Hf2Pd2In (310) surface [P4/mbm] | r²SCAN | surface formation energy: 1.7 J m⁻²
B2 FeCo [Pm-3m], (100) surface | r²SCAN | surface formation energy: 3.0 J m⁻²
NaTh4Se5 [I4/mmm] | r²SCAN | formation energy per atom: -1.7 eV/atom
Mg4Hg11CoS16 [I-42m], (110) surface | r²SCAN+rVV10 | surface formation energy: 0.5 J m⁻²